Simulation summary

RPBE predicts that the (112) surface of Zr2Co2Zn (space group Immm) has a RPBE-calculated nitrogen adsorption energy ΔE_N* of -1.21 eV.

hybrid DFT (HSE06) gives Cu2Se3 (space group Fdd2) an E_form of -0.04 eV atom⁻¹.

hybrid DFT (HSE06) predicts that ordered Sn0.25Ge0.75O2 (space group P3221) has a calculated Eg of 4.66 eV.

r²SCAN+rVV10 predicts that K2PtC2 (space group P-3m1) has a calculated density of 4.26 g/cm^3, an E_compound − E_competing phases of -35 meV atom⁻¹ and an E_coh of 4.82 eV atom⁻¹.

DFT (r2SCAN) predicts that Fe4Co8GaSi3 (space group R-3m) has a B0 of 228 GPa.

DFT-PBEsol predicts that Ta5Ga3 (space group I4/mcm) has a calculated density of 14.16 g/cm^3, an E_compound − E_competing phases of 10 meV atom⁻¹ and a total DOS at the Fermi energy of 0.56 per eV per atom.

DFT (r2SCAN) predicts that Hf3Cu4 (space group I4/mmm) (remark: the magnetic order is undecided) has a net spin moment of 0.04 μB/atom.

r²SCAN+rVV10 predicts that HfZrCN (space group R3m) has a net spin moment of 0.00 μB/atom.

r²SCAN, against HSE06's band edges predicts that F_{i} in barium tetragermanate-type BaSi4O9 (space group P321) has an ionisation energy of the defect's deepest level with respect to the closer band edge of 1.65 eV and an acceptor CTL w.r.t. VBM of 1.65 eV.

G0W0 with spin-orbit coupling predicts that brownmillerite Sr2In2O5 has a calculated Eg of 2.91 eV.

the study of doping limits (r²SCAN, against HSE06's band edges) gives Mg2ZnO3 (space group Cmc21) a p-type doping limit relative to the valence band maximum of 0.21 eV, an E_CBM − E_pin for n-type doping of -0.80 eV and a lower of the n-type and p-type doping limits of -0.80 eV.

HSE06 (on a learned potential's structures, which DFT didn't relax again where its forces were small, with any size correction from that potential's own relaxations, and in HSE06's lattice) gives zinc gallate (space group Imma) a HSE06 migration barrier of interstitial Cu along the lowest-energy path of 0.383 eV.

DFT (r2SCAN) gives Pd4ZnIn3 (space group P4/mmm) a net spin moment of 0.00 μB/atom.

DFT (r2SCAN) predicts that ruarsite (RuAsS) has a calculated Eg of 1.01 eV. Experiment gives it an optical gap of 1.2 eV (arsenopyrite type, 298 K, approximate, diffuse reflectance).

DFT (r2SCAN) gives K2B4O5(OH)4·H2O (100) (space group P-1) a specific surface energy of 0.26 J/m².

r²SCAN+rVV10 gives HgGa4As4S (0001) (space group R3m) (remark: may be polar) a specific surface energy of 0.93 J/m².